Simulation summary

r²SCAN+U shifted to the HSE06 gap run on CaCrF5 (space group P2_1/c) finished: direct absorption onset at α = 1 μm⁻¹ = 5.10 eV, calculated onset–gap separation (E_onset − E_gap) = 0.34 eV, direct absorption onset at α = 10 μm⁻¹ = 8.57 eV, coefficient of direct absorption for 589 nm light = 0.00 per μm, ideal solar cell efficiency η (thickness L = 0.5 μm, direct absorption) = 0.0 %
r2SCAN run on CaLa3Ni (space group C2/m) finished: ħω_p = 1.66 eV, root-mean-square Fermi velocity = 2.08 ×10⁵ m/s, product of electrical resistivity ρ and carrier mean free path λ = 40.0 ×10⁻¹⁶ Ω m², plasma frequency along the direction where it is lowest = 1.32 eV, max. plasma freq. = 1.83 eV, resistivity–mean free path product along the best axis = 34.1 ×10⁻¹⁶ Ω m²
r2SCAN run on hexagonal Mn5Si3 (space group P6_3/mcm) (remark: metallic, and in good metals electrons carry most of the heat) finished: bulk-to-shear modulus ratio = 1.67, longitudinal wave speed c_L = 6.69 km/s, shear wave velocity = 3.86 km/s, average sound speed v_avg = 4.28 km/s, Debye temperature θ_D = 547 K, minimum lattice thermal conductivity = 1.5 W/(m K)
r2SCAN run on SrIn5 (space group P6/mmm) finished: elastic modulus c11 = 61.1 GPa, elastic modulus c12 = 43.3 GPa, elastic modulus c13 = 21.5 GPa, elastic modulus c33 = 49.5 GPa, elastic modulus c44 = 17.1 GPa
r2SCAN run on BaSrZnF6 (space group P-31c) finished: cell volume per atom = 17.9 Å³/atom
r²SCAN+U run on Al3CrO6 (space group R3) finished: bulk elastic modulus = 250 GPa
r²SCAN+rVV10 run on SrEuAg2Sb2 (space group P-3m1) finished: E_above_hull = 2 meV per atom, cohesive energy per atom = 3.57 eV per atom, total density of states (TDOS) at E_F = 0.09 per eV per atom, mass per unit volume = 7.10 g/cm3, formation enthalpy with spin-orbit coupling = -0.861 eV per atom
r²SCAN+rVV10 run on ZrGeTeSe3 (space group Cmc21) finished: conduction-band effective mass = 0.50 m₀
r2SCAN run on Bi2TeO6 (space group P21/c) finished: average QTAIM charge of Bi = 1.99 e, average QTAIM charge of Te = 3.40 e, average QTAIM charge of O = -1.23 e
r2SCAN run on Na3ErTm2S6 (space group C2/m) finished: energy spacing of the two uppermost valence bands = 0.00 eV
r²SCAN+rVV10 run on BaSr3Zr4Se12 (space group Pm) finished: E_above_hull = 0.0 meV per atom, cohesive energy per atom = 5.13 eV per atom, mass per unit volume = 5.44 g/cm3
r2SCAN run on MnAl12 (space group Im-3) (remark: metallic, and in good metals electrons carry most of the heat) finished: bulk-to-shear modulus ratio = 1.26, longitudinal wave speed c_L = 7.45 km/s, shear wave velocity = 4.63 km/s, average sound speed v_avg = 5.10 km/s, Debye temperature θ_D = 604 K, minimum lattice thermal conductivity = 1.5 W/(m K)
r2SCAN run on LiYBe2H8 (space group P-3m1) finished: main component V_zz of the EFG tensor at Be = 0.28 ×10²¹ V/m², Be quadrupolar asymmetry parameter η_Q = 0.00, magnitude of the Be quadrupole coupling constant = 0.358 MHz, highest Be NQR frequency = 0.179 MHz
r2SCAN run on LaPd8 (space group I4/mmm) finished: ρλ product along the least favorable axis = 13.2 ×10⁻¹⁶ Ω m²
r2SCAN run on ScTi3In3 (space group P6_3/m) finished: elastic modulus c11 = 135 GPa, elastic modulus c12 = 57.3 GPa, elastic modulus c13 = 58.0 GPa, elastic modulus c33 = 162 GPa, elastic modulus c44 = 34.2 GPa
r2SCAN run on ScHfGa3 (space group Cmcm) finished: E_f = -0.58 eV per atom